First-principles data

- V2CGe (P63/mmc), (11-20)-oriented surface, 4.5 Å film: HSEsol density of states within about 0.2 eV of the Fermi level 0.414 states/eV per atom
- HfVSe3Te (Cm): PBEsol calculated band gap 0.00 eV